crystal  system  method  remark  result
amorphous mixed oxide of indium, gallium and zinc in the atomic proportions 1:2:1  Ga atom (bonded to 5 O; 2.51 Å from the defect) at interstitial H (charge -1; as a hydroxyl; nearest metals Ga at 2.2 Å, Zn at 2.4 Å, Zn at 2.5 Å, Ga at 2.5 Å and Zn at 2.6 Å)  r²SCAN  such values missed their lab check; a learned potential made the glass; metals trap two of the electrons, and in HSE06 such forms are almost never as stable as charge +1; includes a lasting rearrangement of the glass  quadrupole coupling C_Q of ⁷¹Ga 9.0 MHz; field-gradient asymmetry η 0.69
amorphous GaZnO_x (Ga/Zn = 1/1)  Ga atom (bonded to 4 O; 3.34 Å from the defect) at an O vacancy holding one H (charge +1; as H on metal; the missing O was bonded to 2 Ga and 1 Zn; nearest metals Ga at 1.8 Å, Ga at 1.9 Å, Zn at 2.6 Å, Zn at 2.9 Å and Ga at 3.3 Å)  HSE06 on r2SCAN geometries  such values missed their lab check; a learned potential made the glass  quadrupole coupling C_Q of ⁷¹Ga 31.7 MHz